Computed values

| Formula | Symmetry | System | Method | Remark | Result |
|---|---|---|---|---|---|
| gas-phase dissociative electron attachment e⁻ + Cr(CO)4(CNMe) → Cr(CO)3(CNMe)⁻ + CO | - | CNMe: methyl isocyanide | r2SCAN-D4//ωB97X-D3(BJ) | not checked against measurements | minimum energy thermochemically required for the reaction at 0 K 0.24 eV |
| an O vacancy with added 2 H near the interface of Al2O3 on GaN(0001) | - | 1.1 Å into the amorphous Al2O3 from interface 1, the Ga face, (0001), of GaN against Al2O3 | HISS | one site in one model; a metastable level in HSE06; the passivant doesn't stay bonded at the defect; includes a wider rearrangement of the stack; the same calculation in HSE06 missed its lab check | +4/+3 CTL relative to the GaN VBM 2.30 eV |
| second intermediate in Zr–O bond cleavage of Zr(OH)F2-OZr(OH)3 (ZrO2 cluster model) by H3PO4 in water | - | 3 further explicit waters, etchant at 1 mol/L, a path on which the metal first binds the new group; at this point: with the bond whole and a new group other than water on the metal | B3LYP-D4/C-PCM | - | distance between the central Zr and the leaving O 2.225 Å |
| Ge DB backed by three Ge atoms near the Ge(110)/GeO2 interface | - | 0.9 Å into the Ge from interface 1, total charge 0, reaction: Ge• + H2 → Ge-H + H | hybrid DFT (HSE06) | one path at one site in one model; the released atom ends up bonded, not free; may include a change elsewhere in the stack; not checked against measurements | energy of the initial state with respect to the neutral dangling bond plus free H2 0.10 eV; TS energy referenced to the separated reactants, neutral dangling bond and gas-phase H2 1.04 eV; E_FS relative to neutral DB + H2(g) 0.24 eV |
| yttrium silicide (YSi) | Cmcm, #63 | off-center Cl on the Y site | RPBE | not checked against measurements | formation energy relative to the most stable Cl site in the extreme Y-rich limit, where a native defect has zero formation energy 5.25 eV; E_f − E_f,min for Cl sites at mid-range chemical potentials 2.03 eV |
| tantalum nitride (Ta2N) | P-3m1, #164 | - | PBEsol on rescaled r2SCAN geometries | not checked against measurements | area-normalised bulk conductance in the ballistic limit ([0001] direction, 300 K) 0.911 ×10¹⁵ S/m² |
| 4H-SiC | P63mc | Pd on Si's site, 4H polytype, charge +2, on the Si site with 4 C at 1.89 to 1.90 Å, atom: Si with 4 C at 1.87 to 1.90 Å, 3.1 Å from the defect | HSE06 ΔSCF on r2SCAN geometries | such values missed their lab check; the frozen core may make Si's shifts 10 to 20% too large | Si 2p BE shift referenced to the same crystallographic site in the pristine host 0.79 eV; Si 2p core-level binding energy shift relative to the average over Si sites in the perfect crystal 0.81 eV |
| pristine m-HfO2(-111) surface | - | band of the antisymmetric N-C stretch of CH3 bonded to N (mixed with the rock of CH3 bonded to N; one mode per cell) at the reacting site after the step SiMe3(NMe2) → SiMe3* + NMe2*, 1.3 nm² per periodic cell | r2SCAN+rVV10 | such values missed their lab check in r2SCAN+rVV10; the product may have lower forms | harmonic frequency 1041 cm⁻¹; harmonic freq. (deuterated, H → D) 819 cm⁻¹ |
| monoclinic ZrO2 | P21/c, #14 | Nb_Zr-Si_Zr associate, charge +1, C1 symmetry, local vibrational mode: the highest of 2, mainly a stretch of O-Si | DFT (r2SCAN) | - | mode kinetic energy fraction on O at 1.64 Å from the defect's Si 0.71; proportion of the vibrational mode's kinetic energy localised on the silicon of the defect 0.20; mode kinetic energy fraction on O at 1.71 Å from the defect's Si 0.04 |
| aluminum arsenide (AlAs) | F-43m, #216 | S_As at the Al core of the 30° Shockley partial dislocation, Burgers vector 1/6⟨112⟩, line along ⟨110⟩, glide plane (111), core structure: glide set, with its core atoms paired along the line, one defect per 16.1 Å of line | DFT (r2SCAN) | this method missed its lab check in Si; includes the potential of a charged line, which depends on the cell | defect–dislocation binding energy at E_F = E_V + 0.69 eV, positive for attraction 0.53 eV; defect–dislocation binding energy at E_F = E_V + 1.4 eV, positive for attraction 0.53 eV |
| c-BN | - | C_N-Mg_B associate, charge -1, spin 1/2, about C3v symmetry, nucleus: N with 4 B at 1.55 to 1.58 Å, 2.6 Å from the atom with the most spin, mean of 6 alike | DD-PBE0 on HSE06 geometries | the sign means little, as η is near 1 | e²Qq/h (¹⁴N) 0.19 MHz |
| gallium nitride (GaN) | - | Al_Ga-Be_Ga associate, charge 0, spin 1/2, about Cs symmetry, nucleus: N with 1 Al at 1.89 Å and 2 Ga at 1.94 Å, with the most spin | DD-PBE0 on HSE06 geometries | - | a_iso(¹⁴N) 25.4 MHz; axial part b of the ¹⁴N hyperfine interaction (A∥ = a_iso + 2b) 35.4 MHz; e²Qq/h (¹⁴N) 4.65 MHz; site spin magnetisation (Voronoi-cell integration) 0.767 electrons |
| reaction cyclo[C(CH3)(Si)CHCHCHCH]* → (MeCp)* + Si* on Si-terminated ZrSi2(021) (axes c < a < b) | - | - | optB88-vdW//rev-vdW-DF2 | not checked against measurements | energy change of the surface reaction, each species adsorbed on its own -0.34 eV |
| P21/c Hf0.75Zr0.25O2 with 3.12% of the cations replaced by Ca, charge-balanced by O vacancies at 1.56% site concentration | - | relaxed lattice parameters and positions (zero stress), one Hf23Zr8CaO63 SQS, no configurational averaging | hybrid DFT (HSE06) | not checked against measurements | average ion-clamped dielectric constant ε_∞ 4.27 |
| amorphous In-Ga-Zn oxide (In:Ga:Zn = 2:1:3) | - | hydroxyl's O at an O vacancy holding two H (charge +2) | HSE06 ΔSCF on r2SCAN geometries | a learned potential made the glass; without the cell's charged background, about 0.2 eV higher per unit of positive charge; some sites include a lasting rearrangement of the glass | mean O 1s core-level binding-energy shift over 7 sites (relative to the O mean in the defect-free film) 1.55 eV; O 1s core-level binding energy shift relative to the O average in the defect-free film (minimum over 7 sites) 1.11 eV; XPS binding-energy shift of O 1s from the oxygen average in the defect-free film (highest value among 7 sites) 2.03 eV |
| amorphous SiO2 film on a monolayer of MoS2 | - | O atom (bonded to 3 Si at 1.76 to 1.80 Å; 4.4 Å from the defect's centre; 5.5 Å into the amorphous SiO2 from the interface) at an O vacancy (charge +2; 1.8 Å into the amorphous SiO2 from the interface) in a stack | PBEsol ΔSCF on HSE06+D3(BJ) geometries | atoms' shifts narrowly missed their lab check; one small model of the interface; includes a wider rearrangement of the stack | O 1s binding energy shift relative to the average inside the defect-free amorphous SiO2 3.28 eV; initial-state (IS) core-level shift ΔE_IS of O 1s, with the mean binding energy inside the defect-free amorphous SiO2 taken as zero 3.76 eV; final-state contribution to the O 1s core-level shift relative to the mean line inside defect-free amorphous SiO2 -0.48 eV |